First-principles data

AlGa₂Ti₄Ge₅ (C2) / r²SCAN+SOC / density of states within about 0.4 eV of the Fermi level 0.426 states/eV per atom
Mo₁₁HfGe₄ (Immm), two solute atoms near each other / r²SCAN+SOC / density of states within about 0.4 eV of the Fermi level 0.467 states/eV per atom
Y₈P₃S₄ (C2/m), neutral Y vacancy defect (next to 3 P and 3 S), 30-atom simulation cell / DFT (LDA) / density of states within about 0.4 eV of the Fermi level 0.349 states/eV per atom
YC2 (C2/m), N substituting for C (next to 1 C), 1 in 16 / HSE12 / density of states within about 0.4 eV of the Fermi level 0.102 states/eV per atom